Q: What does DFT (r2SCAN) give for an In atom (bonded to 6 O; 2.21 Å from the defect) at an O vacancy holding one H (charge +1; as H on metal; the missing O was bonded to 1 In and 2 Zn; nearest metals Zn at 1.8 Å, In at 2.2 Å, Zn at 2.3 Å, In at 2.8 Å and Ga at 3.1 Å) in amorphous InGaZnO₄ quenched at 270 K/ps (remark: such values missed their lab check, which had only other elements; a learned potential made the glass; includes a lasting rearrangement of the glass; the sign means little, as η is near 1)?
A: The quadrupole coupling C_Q of ¹¹⁵In is -211 MHz and the field-gradient asymmetry η is 0.90.